Computed values

[PET-MAD-S 1.6 (machine-learned potential)] Al6NbZr [Amm2]: heat of formation = -0.41 eV/atom
[HISS] Mg2V2O7 [P-1], +0.5% uniaxial strain along [010] (remark: doubtful: the cell isn't fully relaxed): computed min. direct gap = 5.397 eV, hole effective mass mh* harmonically averaged over directions = 3.039 m₀, E_strained − E_unstrained = 0.152 meV/atom, uniaxial tensile stress (negative in compression) = 0.734 GPa
[PBEsol] B19 TiPd [Pmma], -1.2% uniaxial strain along [100]: electronic density of states near the Fermi level (within about 0.2 eV) = 1.177 states/eV per atom, mean Fermi speed = 2.913 10⁵ m/s, E_strained − E_unstrained = 1.054 meV/atom, uniaxial tensile stress (negative in compression) = -2.117 GPa
[HSE06] Cu2HgSSe3Sn [Aem2]: computed band gap = 0.00 eV
[PBEsol] ScNi4Co [F-43m]: density = 7.801 g cm⁻³, mean nearest-neighbour distance = 2.462 Å, a-axis lattice constant = 6.607 Å, mean bond length between the Co site and its 16 nearest neighbours = 2.768 Å
[HISS] CuMo [Pnma] (remark: doubtful: it includes the strain energy of another functional's geometry): energy per atom referenced to the Pmma structure = 15.11 meV/atom
[PBEsol] Ag2V [C2/m]: electronic density of states near the Fermi level (within about 0.4 eV) = 0.684 states/eV per atom
[r2SCAN] Ba3O7V2 [I4/mmm], AFM stacking of FM (110) layers: net spin moment = 0.00 μ_B/atom
[HSEsol+SOC] Nb2VNi [Ama2]: computed band gap = 0.00 eV
[r2SCAN] Ag2CdO4Pb [P2/m]: density = 8.838 g cm⁻³, mean nearest-neighbour distance = 2.280 Å, a-axis lattice constant = 5.886 Å, cell length b = 3.323 Å, c-axis lattice parameter = 6.304 Å, β angle of the conventional unit cell = 114.1 °
[r2SCAN] MnFe4Pd2Ni [P4/mmm], +2.4% uniaxial strain along [100]: optical reflectivity at a wavelength of 589 nm = 60.35 %, index of refraction at 589 nm = 2.913, index of refraction at 193 nm = 1.105
[HSE06] AgSnZr [P-62m] (remark: without LO-TO splitting): highest Γ-point phonon frequency = 180 cm⁻¹
[PBEsol] AlInO6W [P-31c], (11-20) biaxial strain, ε = -2.4%: electron effective mass m* = 1.02 m₀
[PBEsol] Pb6SSe3Te2 [P3m1]: volume = 29.4 Å^3/atom
[PBEsol] Al2LuPt2 [P4/nmm], +1% uniaxial deformation along [110]: electronic density of states near the Fermi level (within about 0.2 eV) = 0.464 states/eV per atom, E_strained − E_unstrained = 0.790 meV/atom, uniaxial tensile stress (negative in compression) = 1.477 GPa
[DD-r2SCANH] AlAsIn3P3 [P3m1]: computed min. direct gap = 1.509 eV